Computed values

Compound & System & Method & Remark & r(N–N) [Å] & Largest harmonic vibrational wavenumber with only the defect atoms free to move [cm⁻¹] & Average partial charge of that nitrogen from Bader analysis [e] \\
\hline
N2 molecule at an interstitial site in amorphous InGaZnO with an In:Ga:Zn ratio of 5:1:6 & charge 0, as an N2 molecule, with N bonded to Zn at 2.13 Å, and N bonded to In at 2.56 Å & r2SCAN meta-GGA & a learned potential made the glass & 1.095 & 2360 & -0.06 \\